First-principles data

HISS predicts that an Al vacancy near the interface of pseudomorphic Al0.5Ga0.5N on GaN(0001) (1.0 Å into the Al0.5Ga0.5N from interface 2, the N face, (000-1), of GaN against Al0.5Ga0.5N, at a site bonded to 4 N) (remark: one site in one model; a metastable level in HSE06; the defect moves or rebonds away from this site; not converged with the cell's size; the same calculation in HSE06 missed its lab check) has a transition level above valence band of GaN (+3/+2) of 1.29 eV.

ωB97M-V/SMD//B3LYP-D4 predicts that the second transition state in the aqueous cleavage of the Si-O bond of Si(NH2)3-OSiH3 (a cluster model of silicon oxynitride) by OH⁻ with N(CH3)4⁺ (3 further explicit waters, etchant at 1 mol/L, its parts already together, associative path; at this point: Si-O breaks) has a Si-O Wiberg bond order (bond to the leaving group) of 0.20, an intrinsic atomic orbital charge on the central Si of 1.75 e and an intrinsic atomic orbital charge on the leaving O of -1.06 e.

r2SCAN+rVV10 gives the etch step Cl(g) → Cl (on its neighbour Si), with none of the surface's bonds parted (the first reaction of Cl• near the Si-Si back bond of (*O)(*Si)(*SiCl)SiCl; O inserted in one of its back bonds) on Si(100)(2×1)-Cl, one Cl atop each dimer atom (1.18 nm² cell) (remark: this method missed its lab check on barriers; another bond may react more easily; its electronic state is in doubt; semilocal DFT tends to lower or remove radicals' barriers; the etchant has already bound at the start; the path was followed in a higher electronic state; the saddle may be that of another motion; without the halogen atom's spin-orbit coupling) a transition-state energy (relative to the separated reactants) of -1.39 eV.

r2SCAN gives Cu_i at the 30° P-core Shockley partial in indium phosphide (InP) in F-43m, #216 (Burgers vector 1/6⟨112⟩, line along ⟨110⟩, glide plane (111), core structure: glide set, with its core atoms paired along the line, one defect per 16.7 Å of line) a distance from Cu to its nearest atom (at the core, charge -1) of 2.20 Å, a Löwdin charge of Cu (at the core, charge -1) of 0.68 e, a distance of its best site from the core's centre (charge -1) of 0.6 Å and an excess Voronoi volume of its best site in the clean core (charge -1) of 0.7 %.

r2SCAN gives the F-43m AlSb host with germanium incorporated at 3.12% of the aluminum lattice positions (5.4×10²⁰ cm⁻³) (periodic array of neutral dopants, at the undoped r2SCAN+rVV10 lattice, no spin-orbit coupling) (remark: not checked against measurements) a theoretical mean energy of the minority-spin impurity band in the gap (above the valence band edge) of 1.19 eV, a theoretical bottom of the minority-spin impurity band in the gap (above the valence band edge) of 0.82 eV, a theoretical top of the minority-spin impurity band in the gap (above the valence band edge) of 1.30 eV, a filling of the minority-spin impurity band in the gap of 37 %, a share on Ge of the minority-spin impurity band in the gap of 20 % and a share on Ge's neighbors of the minority-spin impurity band in the gap of 48 %.

r2SCAN+rVV10//rev-vdW-DF2 predicts that the dissociation of adsorbed Al(CH3)2Cl into adsorbed Al(CH3)2 and Cl on PF3-precovered Al/Ir-terminated IrAl(110) (2.9 PF3/nm²) (1.02 nm² cell) (remark: the same calculation in rev-vdW-DF2 missed its lab check on clean surfaces' barriers; a bond is so stretched that an adsorbate may be little more than its pieces; it may split as it lands; no saddle was found on the path) has an energy of the proposed path's top above the adsorbed reactant of 0.47 eV.

r2SCAN predicts that t-phase Hf0.5Zr0.5O2 (P42/nmc) doped with 3.12% Sc (cation-site basis) and 1.56% H (anion-site basis) (stress-free, one quasi-random Zr16Hf15ScO63H cell) (remark: not checked against measurements) has a mean optical permittivity of 4.92.

ωB97X-D3(BJ) gives the gas-phase ligand exchange Ni(CH2CHCH2)Cp + SiH2I2 → NiCpI + SiH2ICH2CHCH2 a reaction entropy at 298 K and 1 bar of 31.3 J/(mol K) and a zero-point contribution to the reaction enthalpy of -1.7 kJ/mol.

PBE0-D3(BJ) on r2SCAN+rVV10 geometries gives the reaction Ta-O + HCl → Ta-Cl + H-O of one molecule with one Ta-O bond in Ta2O5 glass (at one 1.9 Å bond picked as typical, with the attacked Ta bonded to 6 O, and the leaving O to 2 Ta at an angle of 141° to the bond) (remark: a learned potential made the glass; the molecule splits at another bond first; the attacked bond doesn't fully break) a theoretical gap of the cell at Γ (in the product) of 5.13 eV.

HSE06 predicts that Pd on Zr's site in monoclinic ZrO2 in P21/c (net spin 0 μB at charge -2 and 1 μB at charge -3) (remark: such energies were too low in their lab check) has a vertical photoionization energy (electron release from charge -3) of 2.41 eV.

HSE06 ΔSCF on r2SCAN+rVV10 geometries predicts that a surface N atom (bonded to H and Ga, and to Hf of the adsorbate; level with the adsorbate-free surface's top heavy atom) beside the adsorbed product of the step N-H* + Hf(NMe2)4 → N-Hf(NMe2)3* + HNMe2 on NH2/H-terminated GaN(10-10) (one NH2 on each top-layer Ga, one H on each top-layer N) (coverage 1.01 per nm²) (remark: its lab check passed, but had no case like this; the product may have lower forms) has a core-level N 1s binding energy (from the vacuum level of the adsorbate-free surface, calibrated to one measured line) of 400.44 eV and a core-level N 1s binding-energy shift (relative to the substrate's own line) of -0.75 eV.

collision-limit rate theory on PBE0-D3(BJ)//ωB97X-D3(BJ) predicts that the gas-phase ligand exchange HfH2Cl2 + AlH3 → HfH3Cl + AlH2Cl (remark: not checked against measurements; no saddle was found, and the real rate may be far lower; the pair may be trapped as a complex) has a log10 of an upper bound on the rate constant in cm³ molecule⁻¹ s⁻¹ (100 °C, high-pressure limit) of -16.9, a log10 of an upper bound on the rate constant in cm³ molecule⁻¹ s⁻¹ (200 °C, high-pressure limit) of -15.2, a log10 of an upper bound on the rate constant in cm³ molecule⁻¹ s⁻¹ (300 °C, high-pressure limit) of -14.0 and a log10 of an upper bound on the rate constant in cm³ molecule⁻¹ s⁻¹ (400 °C, high-pressure limit) of -13.2.

HSE06 ΔSCF on r2SCAN geometries gives a hydrogen–yttrium defect pair (H_i–Y_Al) in wurtzite aluminum nitride (charge -1, atom: N with 3 Al at 1.82 to 1.88 Å and 1 Y at 2.18 Å, 2.2 Å from the defect) (remark: such values missed their lab check) a core-level N 1s binding-energy shift (relative to the perfect crystal) of -1.35 eV.

RPBE//rev-vdW-DF2 predicts that CHCHNCH* → CHCHN* + CH* on Al-terminated NiAl(100) (remark: not checked against measurements) has a reaction energy (each species adsorbed separately) of -1.22 eV.

r2SCAN+rVV10 gives the reaction Ge-H* + SiH2Cl2 → Ge-SiH2Cl* + HCl (ligand exchange on a hydrogen-ended surface) on 2×1-reconstructed Ge(100) with each dimer atom terminated by one H (1.28 nm² cell) (remark: not checked against measurements) an adsorption energy before reaction (negative if bound) of -0.29 eV, a reaction energy (from the separated reactants to the separated products) of 0.52 eV, a reaction energy (from the separated reactants to the adsorbed products, before desorption) of 0.28 eV and a desorption energy of the gaseous product of 0.24 eV.

rev-vdW-DF2 on r2SCAN+rVV10 geometries gives lone Ni adatom on a suspended h-BN sheet, one layer thick, with a tetravacancy of one N and its three neighbours, its 6 edge atoms each saturated with one H (remark: the same calculation in r2SCAN+rVV10 missed its lab check) an energy relative to the free atom (at the transition state for passing through) of -0.69 eV and an energy relative to an adatom on the pristine sheet (at the transition state for passing through) of 0.42 eV.

HSE06 gives germanium-site mercury (HgGe) in rutile germanium dioxide in P4_2/mnm, #136 (charge +1, spin 1/2, about D2h symmetry, nucleus: Ge with 6 O at 1.84 to 1.92 Å, 2.96 Å from the atom with the most spin, mean of 2 alike) (remark: the isotropic part lacks core polarization) a principal ⁷³Ge hyperfine value (smallest in size) of 2.36 MHz, a principal ⁷³Ge hyperfine value (middle in size) of 2.46 MHz and a principal ⁷³Ge hyperfine value (largest in size) of 2.48 MHz.

HSE06-D3(BJ)//r2SCAN+rVV10 predicts that the etch step (*O)3Si(OCH3) + HF(g) + NH3(g) → (*O)2SiF(OCH3) + *OH + NH3(g) (HF breaking the Si-O back bond, with NH3 as the proton's relay) on α-cristobalite SiO2(101) with 4.9 OCH3 per nm² (1.63 nm² cell) (remark: not checked against measurements; a better way to the gas may need less) has a desorption energy of the gaseous product of 0.54 eV.

r2SCAN+rVV10 predicts that the reaction AsHC(CH3)3* → AsH* + H* + CH2C(CH3)2(g) (β-hydride elimination; the group's β H atom goes to a surface P atom that is bonded to its site) at two bonded surface atoms (Ga-AsHC(CH3)3 and P-H) on otherwise clean GaP(110) (1.25 nm² cell) has a zero-point correction to the activation barrier of -0.24 eV and a zero-point correction to the reaction energy (to the separated products) of -0.19 eV.

rev-vdW-DF2 on r2SCAN+rVV10 geometries gives the reaction Sn-O + H2O → Sn-OH + H-O of one molecule with one Sn-O bond in ZnSnO3 glass (at one 2.15 Å bond picked for a low transition state, with the attacked Sn bonded to 6 O, and the leaving O to 2 Sn and 1 Zn at angles of 102° and 103° to the bond) (remark: not checked against measurements; a learned potential made the glass; other bonds change too; the search is unsure in glasses with a metal) an energy of the molecule beside the bond before it reacts (relative to the free gas and the empty glass) of -0.17 eV.

r2SCAN+rVV10 predicts that a single Rh adatom on Au(100) (remark: the adatom is metastable, as it's lower once it enters or rearranges the surface; functionals disagree on its spin) has a distance to the nearest Au atom (at its lowest site) of 2.61 Å, a height above the clean surface's outermost atom (at its lowest site) of 1.40 Å, a Bader charge (at its lowest site) of 0.16 e and a magnitude of its Hirshfeld spin moment (at its lowest site) of 1.03 μB.

r2SCAN gives an O vacancy near the interface of orthorhombic HfO2(100) on amorphous Al2O3 (1.3 Å into the amorphous Al2O3 from interface 1, at a site bonded to 3 Al) (remark: one site in one model; a metastable level in HSE06; the same calculation in HSE06 missed its lab check) a transition level above valence band of orthorhombic HfO2 (+1/0) of 2.62 eV.

r2SCAN gives Nb diffusion along the Σ17 (530)[001] symmetric tilt grain boundary in bcc Mo (remark: this method missed its lab check; may depend on the cell's width) a migration barrier of the Nb interstitial or interstitialcy (along [3-50]) of 2.13 eV.

rev-vdW-DF2//r2SCAN+rVV10 predicts that the reaction AlCl3(g) → AlCl2* + Cl* (dissociative adsorption; AlCl2 goes to the In atom and Cl to the N atom) at two bonded surface atoms (bare In and bare N) on clean (11-20) face of InN (1.40 nm² cell) (remark: not checked against measurements) has an adsorption energy before reaction (negative if bound) of -3.40 eV and a reaction energy (from the separated reactants to the product) of -0.80 eV.